Simulation summary

CuN4H12I4 (space group C2/m, no. 12) by r2SCAN+U+rVV10 -> local magnetic moment on Cu 0.67 μ_B, local magnetic moment on N 0.03 μ_B
Y2CoIn (space group P4/mmm) by DFT-r2SCAN -> local magnetic moment on Y -0.14 μ_B, local magnetic moment on Co 1.67 μ_B, local magnetic moment on In 0.04 μ_B
V2FePd8 (space group C2/m, no. 12) by DFT-r2SCAN -> local magnetic moment on V -1.68 μ_B, local magnetic moment on Fe 3.51 μ_B
Zr2CoCu (space group P4/mmm) by DFT-r2SCAN -> local magnetic moment on Zr -0.28 μ_B, local magnetic moment on Co 1.58 μ_B, local magnetic moment on Cu -0.09 μ_B
Co2CrGa (space group P4/mmm, no. 123) by DFT-r2SCAN -> local magnetic moment on Co 1.01 μ_B, local magnetic moment on Cr 1.58 μ_B, local magnetic moment on Ga -0.05 μ_B
Rb2VOF4 (space group Pna21, no. 33) by r2SCAN+U -> local magnetic moment on V 0.73 μ_B, local magnetic moment on O -0.11 μ_B
Ba2ThPuO6 (space group C2/m) by r2SCAN+U -> local magnetic moment on Pu 3.58 μ_B
Fe2Ni7Zn2 (space group P-1) by DFT-r2SCAN -> local magnetic moment on Fe 2.94 μ_B, local magnetic moment on Zn -0.04 μ_B